compound  space group  case  theory  phonon-limited TCR at 300 K (r2SCAN, including any SOC correction) [% per K]
PdTe5  P2/m  -  Ziman's formula (on r²SCAN's electron-phonon coupling, with PBEsol's spin-orbit correction)  0.342
LiZr3Te6  P-3m1  -  Ziman's formula (on r²SCAN's electron-phonon coupling, with PBEsol's spin-orbit correction)  0.343
Sc5Sb4Te  C2/m  spin-orbit: if heavy  Ziman's formula (on r²SCAN's electron-phonon coupling, with PBEsol's spin-orbit correction)  0.370
Hf4ZrC4  I4/m  -  Ziman's formula (on r²SCAN's electron-phonon coupling, with PBEsol's spin-orbit correction)  0.478
TaNb2C2  R-3m  -  Ziman's formula (on r²SCAN's electron-phonon coupling, with PBEsol's spin-orbit correction)  0.438
SrAu3Ga4  P4/mmm  -  Ziman's formula (on r²SCAN's electron-phonon coupling, with PBEsol's spin-orbit correction)  0.344
Ba2Au3Zn  Imm2  spin-orbit: if heavy  Ziman's formula (on r²SCAN's electron-phonon coupling, with PBEsol's spin-orbit correction)  0.341
ThPd5Ag2  I4/mmm  -  Ziman's formula (on r²SCAN's electron-phonon coupling, with PBEsol's spin-orbit correction)  0.347